We ran GGA-PBEsol on Rb2PbO3(110) in No. 62 (7.9 Å slab) and found that its electron affinity is 2.68 eV.
When the (110) surface of Au4Cu5Zn in C2/m (11.2 Å film) is calculated with GGA-PBEsol, the surface energy is 1.55 J/m².
We ran vdW-DF3-opt2 on La3Ni2N3P2(100) in No. 139 (5.7 Å slab) (remark: doubtful: it includes the strain energy of another functional's geometry) and found that its surface energy is 1.68 J/m².
When the (110) surface of Ti3TaCoAl5 in P4mm (4.0 Å film) is calculated with r2SCAN meta-GGA, the density of states within about 0.2 eV of the Fermi level is 0.406 states/eV per atom, the spin polarisation near the Fermi level is -14.25 % and the largest spin moment on one atom is 1.317 μB.
When neutral Sn_{Se} in Cu2SnS2Se in No. 8 (36-atom supercell, referenced to the pure elements) is calculated with MACE-MPA-0 (machine-learned potential), the formation energy is 1.12 eV.
We ran r2SCAN+SOC on neutral Vac_{Bi} in Pd6AgBi in No. 123 (32-atom supercell, referenced to the pure elements) (remark: doubtful: it includes the strain energy of another functional's geometry) and found that its formation energy is 2.63 eV.
When In2Ga5GeP2Sb6 in No. 1 (close dopant pair) is calculated with HSE06 hybrid DFT (remark: doubtful: it includes the strain energy of another functional's geometry), the interaction energy of the pair (negative for attraction) is -0.310 eV.
When P_{O} in Sc3InO in No. 166 (1/7 substitution) is calculated with HSE06 hybrid DFT, the density of states within about 0.4 eV of the Fermi level is 0.557 states/eV per atom.
When Zn2SnPbAs2Sb2 in No. 5 is calculated with GGA-PBEsol, the calculated band gap is 0.00 eV.
When PtCu5Zn6(001) in No. 71 (11.5 Å slab) is calculated with SG4, the density of states within about 0.2 eV of the Fermi level is 0.353 states/eV per atom.
We ran GGA-PBEsol on Na_{Hf} in HfNb2C2 in No. 12 (1/7 substitution) and found that its density of states within about 0.4 eV of the Fermi level is 0.420 states/eV per atom.
We ran EV93 on Au6Ag5Sn(010) in No. 12 (8.7 Å slab) and found that its work function is 3.79 eV.
We ran r2SCAN meta-GGA on Ti3Ir2NiGa2Si in Amm2 and found that its elastic Debye temperature is 432.0 K.
When neutral H_{i} in rutile-type RuO2 (in the oxygen-rich limit, using a cell of 24 atoms) is calculated with rev-vdW-DF2 (remark: doubtful: it includes the strain energy of another functional's geometry), the formation energy is 0.03 eV.
We ran r2SCAN meta-GGA on YbPtGe(001) in No. 62 (7.4 Å slab) (remark: doubtful) and found that its density of states within about 0.2 eV of the Fermi level is 2.309 states/eV per atom.
When VCo3Ni2 in No. 12 is calculated with r2SCAN meta-GGA (remark: doubtful: the cell and its end members may not have kept one structure), the energy of mixing from VNi5 and VCo5 in the C2/m structure is 12.37 meV/atom.
We ran r2SCAN meta-GGA on Li substituting for Cu in chalcopyrite CuGaTe2 in I-42d (1 in 8) and found that its substitution energy is -1.50 eV.
When LaFeSi2(100) in No. 63 (8.2 Å slab) is calculated with BEEF-vdW, the density of states within about 0.2 eV of the Fermi level is 0.705 states/eV per atom, the spin polarisation near the Fermi level is -20.27 % and the largest spin moment on one atom is 2.043 μB.
When a sheet of InCl3 is calculated with HSE06 hybrid DFT, the calculated widest gap near the Fermi level is 5.398 eV and the calculated gap between filled and empty levels is 5.398 eV.
We ran WC on CeTiGe in No. 139 and found that its calculated band gap is 0.00 eV. Experiment gives CeTiGe (tetragonal, P4/nmm) a band gap of 0 eV (a metal, no gap).
We ran optB88-vdW on Cd_{Ta} (site 1 of 2) in 4Hc-TaSe2 (1/12 substitution) and found that its density of states within about 0.4 eV of the Fermi level is 0.640 states/eV per atom.
We ran DFT-LDA on TaNiGa in I4mm (remark: doubtful: it includes the strain energy of another functional's geometry) and found that its formation energy is -0.32 eV per atom.
When the (11-20) surface of Cd4SnS4Se in R3m (5.8 Å film) is calculated with DFT-LDA, the density of states within about 0.2 eV of the Fermi level is 0.194 states/eV per atom.
We ran OFR2 on a two-dimensional (2D) nanosheet of InS in No. 166 (2 layers thick) and found that its hole mass (harmonic mean over directions) is 5.048 m_e.